| Formula | Symmetry | Method | Calculated bandgap [eV] |
|---|---|---|---|
| CaMgNF | I4̄m2 | HSE06@PBE | 1.99 |
| MgSnO₂ | P4/nmm | HSE06@PBE | 2.17 |